Computed values

Bi2CoFeO6 (space group No. 99), (111) surface plane; r2SCAN; surface energy σ 0.91 J m-2
D019 Ti3In (space group No. 194), (10-10) surface plane; r2SCAN; surface energy σ 1.80 J m-2
PaCl5 (protactinium(V) chloride) (space group No. 15), (20-1) surface plane; r2SCAN+rVV10; surface energy σ 0.13 J m-2
spinel cadmium aluminum oxide, (311) surface plane; r2SCAN; surface energy σ 1.37 J m-2
BaLu2Te4 (space group No. 62), (100) surface plane; r2SCAN; surface energy σ 0.44 J m-2
YGa2 (space group P6/mmm), (10-12) surface; r2SCAN; surface energy σ 1.39 J m-2
BaAg2SiS4 (space group No. 23), (001) surface plane; r2SCAN; surface energy σ 0.37 J m-2
Zr3Zn11 (space group No. 71), (123) surface plane; r2SCAN; surface energy σ 1.50 J m-2
Na3LaO3 (space group No. 221), (310) surface plane; r2SCAN; surface energy σ 0.73 J m-2
SnI2Br2 (space group C2/c), (110) surface; r2SCAN+rVV10; surface energy σ 0.12 J m-2
Ti4Ni4Ge7 (space group No. 139), (211) surface plane, no spin; PBEsol; surface energy σ 1.67 J m-2
TaCu2 (space group No. 191), (0001) surface plane; r2SCAN; surface energy σ 2.53 J m-2
ordered W0.875Mo0.125 (space group No. 166), (11-20) surface plane; r2SCAN; surface energy σ 3.46 J m-2
Li2SbSe3 (space group No. 2), (010) surface plane; r2SCAN; surface energy σ 0.19 J m-2
Sr4Ni3C5 (space group No. 12), (100) surface plane, no spin; r2SCAN; surface energy σ 0.81 J m-2
CuMg2V2O8 (space group No. 14), (011) surface plane; r2SCAN+rVV10; surface energy σ 1.15 J m-2
PrFeCo4 (space group No. 187), (10-11) surface plane; r2SCAN; surface energy σ 1.98 J m-2
P4Se5 (space group Pna21), (201) surface; r2SCAN+D4; surface energy σ 0.11 J m-2
KCdGeAs2 (space group No. 2), (110) surface plane; r2SCAN+rVV10; surface energy σ 0.44 J m-2
Hf2Mn3Ge (space group P63/mmc), (10-12) surface; r2SCAN; surface energy σ 2.16 J m-2
Mg2AgIn8 (space group No. 123), (113) surface plane; r2SCAN; surface energy σ 0.42 J m-2
V7W2Mo2 (space group C2/m), (31-1) surface; r2SCAN; surface energy σ 3.13 J m-2
MnAl2Si (space group No. 136), (112) surface plane, no spin; r2SCAN; surface energy σ 1.91 J m-2
Zr3Tc2Zn (space group No. 123), (001) surface plane; r2SCAN; surface energy σ 1.61 J m-2
chalcopyrite zinc tin diarsenide, (101) surface plane; r2SCAN+rVV10; surface energy σ 0.80 J m-2
alpha-germanium(II) telluride, (12-32) surface plane; r2SCAN+rVV10; surface energy σ 0.46 J m-2
Fe8Co (space group I4/mmm), (100) surface; r2SCAN; surface energy σ 2.46 J m-2
As4S3 (tetraarsenic trisulfide) (space group No. 62), (011) surface plane; r2SCAN+rVV10 (remark: perhaps lowered by a distortion); surface energy σ 0.16 J m-2
Th3Al2C2 (space group No. 139), (001) surface plane; r2SCAN; surface energy σ 1.29 J m-2
Sr4Sb2O (space group No. 139), (102) surface plane; r2SCAN+rVV10; surface energy σ 0.52 J m-2
ZrWTc2 (space group No. 225), (100) surface plane; r2SCAN; surface energy σ 2.97 J m-2
Mg2O(SO4) (space group No. 12), (101) surface plane; r2SCAN; surface energy σ 0.65 J m-2